[DD-r2SCAN] rutile tin(IV) oxide [P42/mnm], silicon atom occupying a tin lattice site (SiSn), net spin 1 μB at charge +1 and 0 μB at charge 0 (remark: such values missed their lab check): free-to-bound emission linewidth at 0 K (electron capture in charge state +1) = 0.52 eV
[DFT (r2SCAN)] 4H-SiC [P63mc], vacancy of Si next to interstitial F, on the hexagonal site of Si, net spin 1 μB at charge 0 and 2 μB at charge -1 (remark: the spin is unsure; may be a broken-symmetry spin state; such values missed their lab check): free-to-bound emission linewidth at 0 K (electron capture in charge state 0) = 0.32 eV, PL FWHM (0 K, hole capture, initial charge -1) = 0.33 eV
[DFT (r2SCAN)] aluminium nitride, tungsten atom occupying an aluminum lattice site (WAl), net spin 1 μB at charge +2 and 2 μB at charge +1 (remark: such values missed their lab check): free-to-bound emission linewidth at 0 K (electron capture in charge state +2) = 0.52 eV, PL FWHM (0 K, hole capture, initial charge +1) = 0.51 eV
[HISS] β-trisilicon tetranitride [P63/m], germanium–hydrogen complex (Ge_Si–H_i), net spin 1 μB at charge 0 and 0 μB at charge -1 (remark: it has rearranged away from the named sites; one charge is never the lowest (negative U); such values missed their lab check): free-to-bound emission linewidth at 0 K (electron capture in charge state 0) = 0.61 eV, PL FWHM (0 K, hole capture, initial charge -1) = 0.55 eV
[DD-r2SCAN] zinc monoxide, silver–vacancy complex (AgZn–VO), net spin 1 μB at charge 0 and 0 μB at charge -1 (remark: one charge is never the lowest (negative U); such values missed their lab check): PL FWHM (0 K, hole capture, initial charge -1) = 0.38 eV
[DFT (r2SCAN)] indium monophosphide, antimony atom occupying an indium lattice site (SbIn), net spin 1 μB at charge +1 and 0 μB at charge 0 (remark: such values missed their lab check): PL FWHM (0 K, hole capture, initial charge 0) = 0.15 eV
[DD-r2SCAN] diamond cubic Si [Fd-3m], As on Si's site next to Zn on Si's site, net spin 1 μB at charge 0 and 0 μB at charge -1 (remark: such values missed their lab check): free-to-bound emission linewidth at 0 K (electron capture in charge state 0) = 0.14 eV, PL FWHM (0 K, hole capture, initial charge -1) = 0.06 eV
[DD-r2SCAN] monoclinic ZrO2 [P21/c], Mn on Zr's site, net spin 3 μB at charge 0 and 4 μB at charge -1 (remark: the host also self-traps holes; such values missed their lab check): PL FWHM (0 K, hole capture, initial charge -1) = 0.55 eV